{"compound": "CaFeCoSi2", "space_group": "I-4m2", "method": "DFT (PBEsol)", "DOS within ~0.4 eV of EF [states/eV per atom]": 0.655, "Γ-point frequency of the computational cell's topmost phonon branch [cm^-1]": 425.2, "E_mix (ref. CaFe2Si2 and CaCo2Si2, both I4/mmm) [meV per atom]": -10.84}
{"compound": "monoclinic Cu3IrMg6Rh2", "space_group": "C2/m", "system": "under 6 GPa", "method": "DFT-LDA", "DOS within ~0.4 eV of EF [states/eV per atom]": 0.324}
{"compound": "TiCo2Ge", "space_group": "I4/mmm", "method": "DFT (PBEsol)", "DOS within ~0.4 eV of EF [states/eV per atom]": 0.547, "spin polarisation in the vicinity of the Fermi level [%]": -4.48, "maximum site-projected spin moment [μB]": 1.007}
{"compound": "trigonal N6Ta2TiV3", "space_group": "P3m1", "system": "with the lattice vectors of TiTa2Nb3N6", "method": "HSE06 hybrid DFT", "DOS within ~0.4 eV of EF [states/eV per atom]": 0.097, "spin polarisation in the vicinity of the Fermi level [%]": -13.75, "maximum site-projected spin moment [μB]": 0.674}